Pd₅PtSn₂ (Pbam, No. 55)
functional: r²SCAN
volume-normalized absorption cross section of a small nanosphere in water (400–700 nm): 12 μm²/μm³
volume-normalized absorption cross section of a small nanosphere in water (700–1350 nm): 2.4 μm²/μm³

CaPt₂O₄ (P4₂/mmc, No. 131)
functional: r²SCAN
volume-normalized absorption cross section of a small nanosphere in water (400–700 nm): 35 μm²/μm³
volume-normalized absorption cross section of a small nanosphere in water (700–1350 nm): 13 μm²/μm³

MgGa2Sn (P4/mmm)
functional: r²SCAN
volume-normalized absorption cross section of a small nanosphere in water (400–700 nm): 5.0 μm²/μm³
volume-normalized absorption cross section of a small nanosphere in water (700–1350 nm): 1.1 μm²/μm³

La6GeP2Se3 (C2/m)
functional: r2SCAN+rVV10
volume-normalized absorption cross section of a small nanosphere in water (400–700 nm): 11 μm²/μm³
volume-normalized absorption cross section of a small nanosphere in water (700–1350 nm): 13 μm²/μm³

TiNbZnSn (Pmmm, No. 47)
functional: r²SCAN
volume-normalized absorption cross section of a small nanosphere in water (400–700 nm): 16 μm²/μm³
volume-normalized absorption cross section of a small nanosphere in water (700–1350 nm): 6.4 μm²/μm³

ScPd₂Al (P6₃/mmc, No. 194)
functional: r²SCAN
volume-normalized absorption cross section of a small nanosphere in water (400–700 nm): 21 μm²/μm³
volume-normalized absorption cross section of a small nanosphere in water (700–1350 nm): 6.0 μm²/μm³

Sc4Pd2CuAl (R-3m)
functional: r²SCAN
volume-normalized absorption cross section of a small nanosphere in water (400–700 nm): 24 μm²/μm³
volume-normalized absorption cross section of a small nanosphere in water (700–1350 nm): 9.4 μm²/μm³

ScIr4CuGa2 (P4/mmm)
functional: r²SCAN
volume-normalized absorption cross section of a small nanosphere in water (400–700 nm): 9.8 μm²/μm³
volume-normalized absorption cross section of a small nanosphere in water (700–1350 nm): 5.9 μm²/μm³

Mg₂Rh₂Zn₃ (C2/m, No. 12)
functional: r²SCAN
volume-normalized absorption cross section of a small nanosphere in water (400–700 nm): 20 μm²/μm³
volume-normalized absorption cross section of a small nanosphere in water (700–1350 nm): 5.3 μm²/μm³

TaV₂Al (P4/mmm, No. 123)
functional: r²SCAN
volume-normalized absorption cross section of a small nanosphere in water (400–700 nm): 10 μm²/μm³
volume-normalized absorption cross section of a small nanosphere in water (700–1350 nm): 3.3 μm²/μm³

Ca6CuAg5 (Cmmm)
functional: r²SCAN
volume-normalized absorption cross section of a small nanosphere in water (400–700 nm): 45 μm²/μm³
volume-normalized absorption cross section of a small nanosphere in water (700–1350 nm): 7.9 μm²/μm³

Pd₃Al (I4/mcm, No. 140)
functional: r²SCAN
volume-normalized absorption cross section of a small nanosphere in water (400–700 nm): 16 μm²/μm³
volume-normalized absorption cross section of a small nanosphere in water (700–1350 nm): 5.1 μm²/μm³

HfNbIn2 (P4/mmm)
functional: r²SCAN
volume-normalized absorption cross section of a small nanosphere in water (400–700 nm): 15 μm²/μm³
volume-normalized absorption cross section of a small nanosphere in water (700–1350 nm): 6.9 μm²/μm³

Pt₅ZnGe (P4/mmm, No. 123)
functional: r²SCAN
volume-normalized absorption cross section of a small nanosphere in water (400–700 nm): 12 μm²/μm³
volume-normalized absorption cross section of a small nanosphere in water (700–1350 nm): 4.1 μm²/μm³

B2 YAg
functional: r²SCAN
volume-normalized absorption cross section of a small nanosphere in water (400–700 nm): 34 μm²/μm³
volume-normalized absorption cross section of a small nanosphere in water (700–1350 nm): 7.5 μm²/μm³

Ag₄Au₃ (C2/m, No. 12)
functional: r²SCAN
volume-normalized absorption cross section of a small nanosphere in water (400–700 nm): 37 μm²/μm³
volume-normalized absorption cross section of a small nanosphere in water (700–1350 nm): 1.1 μm²/μm³

Au3Ga (Imm2)
functional: r²SCAN
volume-normalized absorption cross section of a small nanosphere in water (400–700 nm): 20 μm²/μm³
volume-normalized absorption cross section of a small nanosphere in water (700–1350 nm): 2.5 μm²/μm³

Pd₈SnP₂ (C2/m, No. 12)
functional: r²SCAN
volume-normalized absorption cross section of a small nanosphere in water (400–700 nm): 21 μm²/μm³
volume-normalized absorption cross section of a small nanosphere in water (700–1350 nm): 5.5 μm²/μm³

Mg2Au4InSn (R-3m)
functional: r²SCAN
volume-normalized absorption cross section of a small nanosphere in water (400–700 nm): 7.8 μm²/μm³
volume-normalized absorption cross section of a small nanosphere in water (700–1350 nm): 1.9 μm²/μm³

Sr₄Mg₃Ag₂ (C2/m, No. 12)
functional: r²SCAN
volume-normalized absorption cross section of a small nanosphere in water (400–700 nm): 43 μm²/μm³
volume-normalized absorption cross section of a small nanosphere in water (700–1350 nm): 4.8 μm²/μm³

La₂C₂F (C2/c, No. 15)
functional: r²SCAN
volume-normalized absorption cross section of a small nanosphere in water (400–700 nm): 29 μm²/μm³
volume-normalized absorption cross section of a small nanosphere in water (700–1350 nm): 7.6 μm²/μm³

NpCuPO (P4/nmm)
functional: r²SCAN
volume-normalized absorption cross section of a small nanosphere in water (400–700 nm): 18 μm²/μm³
volume-normalized absorption cross section of a small nanosphere in water (700–1350 nm): 5.1 μm²/μm³

Sc4Ni2PdZn (R-3m)
functional: r²SCAN
volume-normalized absorption cross section of a small nanosphere in water (400–700 nm): 21 μm²/μm³
volume-normalized absorption cross section of a small nanosphere in water (700–1350 nm): 11 μm²/μm³

La2Cu4ZnGe3 (P-4m2)
functional: r²SCAN
volume-normalized absorption cross section of a small nanosphere in water (400–700 nm): 18 μm²/μm³
volume-normalized absorption cross section of a small nanosphere in water (700–1350 nm): 7.6 μm²/μm³

Sc₆RhCu₅ (Cmmm, No. 65)
functional: r²SCAN
volume-normalized absorption cross section of a small nanosphere in water (400–700 nm): 26 μm²/μm³
volume-normalized absorption cross section of a small nanosphere in water (700–1350 nm): 7.9 μm²/μm³

HfCu₃Zn (P2₁/m, No. 11)
functional: r²SCAN
volume-normalized absorption cross section of a small nanosphere in water (400–700 nm): 19 μm²/μm³
volume-normalized absorption cross section of a small nanosphere in water (700–1350 nm): 4.2 μm²/μm³

Ca₃RhGa₃ (C2/m, No. 12)
functional: r²SCAN
volume-normalized absorption cross section of a small nanosphere in water (400–700 nm): 27 μm²/μm³
volume-normalized absorption cross section of a small nanosphere in water (700–1350 nm): 6.3 μm²/μm³

Ir₂TiAl (I4/mmm, No. 139)
functional: r²SCAN
volume-normalized absorption cross section of a small nanosphere in water (400–700 nm): 7.6 μm²/μm³
volume-normalized absorption cross section of a small nanosphere in water (700–1350 nm): 3.8 μm²/μm³

MgHfAuIn (P4mm, No. 99)
functional: r²SCAN
volume-normalized absorption cross section of a small nanosphere in water (400–700 nm): 12 μm²/μm³
volume-normalized absorption cross section of a small nanosphere in water (700–1350 nm): 4.7 μm²/μm³

Hf₂NbCo (P4/mmm, No. 123)
functional: r²SCAN
volume-normalized absorption cross section of a small nanosphere in water (400–700 nm): 15 μm²/μm³
volume-normalized absorption cross section of a small nanosphere in water (700–1350 nm): 4.2 μm²/μm³

In₅Al (P4/mmm, No. 123)
functional: r²SCAN
volume-normalized absorption cross section of a small nanosphere in water (400–700 nm): 2.7 μm²/μm³
volume-normalized absorption cross section of a small nanosphere in water (700–1350 nm): 0.75 μm²/μm³

Sr₂Au₄Ge₃Sb (P4̄m2, No. 115)
functional: r²SCAN
volume-normalized absorption cross section of a small nanosphere in water (400–700 nm): 20 μm²/μm³
volume-normalized absorption cross section of a small nanosphere in water (700–1350 nm): 7.1 μm²/μm³